DFT results

We ran LDA on Al3Pt (P-6m2) and found that its ⟨vF⟩ is 7.186 10⁵ m/s. We ran vdW-DF-cx on L12 Pd3Ti (Pm-3m) (+1.6% uniaxial strain along [001]) and found that its ⟨vF⟩ is 2.513 10⁵ m/s, its strain energy per atom is 2.123 meV/atom and its stress along the uniaxial loading direction (positive for tension) is 2.995 GPa. When InAg3 (Pmm2) is calculated with r²SCAN (remark: doubtful), the ⟨vF⟩ is 10.45 10⁵ m/s. When AlMoNbTi (F-43m) (on the lattice of TiNbMoRu) is calculated with LDA, the ⟨vF⟩ is 2.412 10⁵ m/s.